Calculated properties

HSE06@PBE run on FeOCl-type ZrNBr, 2D sheet, 1 monolayer finished: ionization energy = 7.05 eV
HSE06 run on Pt3 S5 Se1, 2D sheet finished: calculated band gap = 2.60 eV
PBEsol run on Si1 Ti2 Zn1(110) slab [Pmmm], slab thickness = 4.5 Å finished: work function = 4.35 eV
HSE06@PBE run on Ag2 Al1 In1 Se4 [I-4], point defect Ga_{Al}, substituted fraction x = 1/4 finished: calculated widest gap near the Fermi level = 1.341 eV, calculated gap between filled and empty levels = 1.341 eV
PBEsol run on Ba1 Br1 N1 Sr1 [R3m], point defect C_{N}, substituted fraction x = 1/7 (remark: doubtful) finished: largest spin moment on one atom = 0.580 μB
PBEsol run on Cs1 Mn2 P2(101) slab [I4/mmm], slab thickness = 7.3 Å finished: mean distance to the nearest neighbour = 2.478 Å, distance between the film's outermost nuclei = 6.005 Å, shortest distance between two atoms = 2.192 Å
r2SCAN run on anosovite-type Ta₃N₅(001) slab, slab thickness = 20.7 Å finished: electron affinity = 3.40 eV
PET-MAD-S 1.6 (machine-learned potential) run on Al1 Ga4 P1 Sb4 [Cm], neutral point defect V_{Sb} (site 3 of 4), 30-atom supercell, elemental reference states finished: defect formation energy = 3.19 eV
SevenNet-l3i5 (machine-learned potential) run on Ba5 Cd1 O6 [Pmmm] finished: volume = 20.6 Å³/atom
HSEsol run on I2 K1 Na1(11-20) slab [R-3m], slab thickness = 7.1 Å finished: calculated smallest direct gap = 4.175 eV
r2SCAN run on Ge1 S2 Sn1(010) slab [Cm], slab thickness = 7.7 Å (remark: doubtful: it includes the strain energy of another functional's geometry) finished: surface energy = 0.01 J/m2
MACE-MPA-0 (machine-learned potential) run on Nb1 S3 Te1 W1 [P3m1], neutral point defect V_{W}, 24-atom supercell, elemental reference states (remark: doubtful: it includes the strain energy of another functional's geometry) finished: defect formation energy = 3.85 eV
PBE run on tetragonal WSi₂, point defect Sn_{Si}, biaxial ε∥ = +2% on (001), 25% Sn finished: density of states within about 0.4 eV of the Fermi level = 0.196 states/eV per atom
PBEsol run on vacancy-ordered double perovskite Cs2SnBr6 [Fm-3m], (111) surface, 6.2 Å film finished: ionization energy = 6.31 eV
LDA run on Pd2Si [P-62m] finished: density of states within about 0.2 eV of the Fermi level = 0.199 states/eV per atom
PBE run on CsCl-type FeAl, neutral point defect Al_{Fe}, 32 atoms per supercell finished: density of states within about 0.4 eV of the Fermi level = 0.992 states/eV per atom, spin polarisation near the Fermi level = -56.19 %, net spin moment of the cell = 8.665 μB, largest spin moment on one atom = 1.300 μB
PBE+D3(BJ) run on S7 Se2 [P1] (remark: doubtful) finished: hole mass (harmonic mean over directions) = 0.585 m_e
PBE+U run on cubic GaN, point defect Al_{Ga}, substituted fraction x = 1/16 finished: calculated widest gap near the Fermi level = 1.680 eV, calculated gap between filled and empty levels = 1.680 eV; vs observed: undoped GaN (zincblende, F-43m): band gap = 3.3 eV (0 K)
PBE run on β-NaFeO2-type ZnGeN₂(100) slab, slab thickness = 5.5 Å finished: electron affinity = 4.14 eV
PBE run on Ca1 Cl1 F1(11-20) slab [P6₃/mmc], slab thickness = 5.9 Å finished: surface energy = 0.50 J/m2
PET-OMAD-S+D3(BJ) (machine-learned potential) run on vacancy-ordered double perovskite Cs₂TeCl₆ finished: energy of formation = -1.49 eV/atom
LDA run on Sb2 Sn1 Te4 [R-3m] (remark: doubtful: the gap is so narrow that the bands may be crossed or inverted) finished: calculated band gap = 0.03 eV
PBEsol run on Ge1 Mo1 Si3 W1(110) slab [P4mm], slab thickness = 6.8 Å finished: mean distance to the nearest neighbour = 2.536 Å, distance between the film's outermost nuclei = 5.011 Å, shortest distance between two atoms = 2.489 Å
MACE-MPA-0 (machine-learned potential) run on Li2 Nb1 O6 Ta1 [R3] finished: volume = 11.0 Å³/atom